cubic SrTiO3 in Pm-3m, No. 221 was studied in DD-r2SCANH with spin-orbit coupling, where its calculated band gap equals 3.7 eV. When it is measured, the band gap is 3.2 eV (bulk).
Within HSE06 hybrid DFT, tuite (Ca3(PO4)2) is found to have a calculated band gap of 7.5 eV.
CsHg3SbO6 in R-3, No. 148 was studied in r2SCAN+rVV10, where its calculated band gap equals 2.3 eV.
the potassium gold selenide KAuSe2 in P4/mbm, No. 127 was studied in HSE06 hybrid DFT, where its calculated band gap equals 1.5 eV.
MgS in P63/mmc was studied in HSE06 hybrid DFT, where its calculated band gap equals 4.0 eV.
the barium mercury chromium fluoride BaHgCrF4 in Cccm, No. 66 was studied in r2SCAN+U, where its calculated band gap equals 1.0 eV.
the barium selenide BaSe2 in C2/c, No. 15 was studied in GW (G0W0 from HSE06), where its calculated band gap equals 2.5 eV.
NaAuCl2 in I4/mcm was studied in HSE06 hybrid DFT, where its calculated band gap equals 2.9 eV.
Within DFT (PBE), BaAuPb intermetallic in P-62m, No. 189 is found to have a calculated band gap of 0.0 eV.
PdSe6Br2 in P-1, No. 2 was studied in DD-r2SCANH with spin-orbit coupling, where its calculated band gap equals 1.7 eV.
the lithium strontium scandium fluoride LiSrScF6 in C2, No. 5 was studied in DD-r2SCANH with spin-orbit coupling, where its calculated band gap equals 13.3 eV.
Within HSE06 hybrid DFT, Ca2I2O7 in C2/m is found to have a calculated band gap of 4.1 eV.